Computed values

According to PBEsol, with HSE06's band energies, rhombohedral thulium bismuth oxide TmBiO3 [R3c, no. 161] has a relative contribution of acoustic phonons to the resistivity for conduction electrons, to the nearest 5 per cent of 30 %, an electron momentum scattering time of 10 fs, a μ_n from full matrix elements, maximum over axes of 29 cm² V⁻¹ s⁻¹, a thermopower magnitude at an electron density of 10¹⁸ cm⁻³ from the same model of 490 μV K⁻¹, a m*_DOS (electrons, HSE06 bands) of 1.38 m0 and a μ_e ⊥ c (tetragonal, trigonal or hexagonal) of 26 cm² V⁻¹ s⁻¹.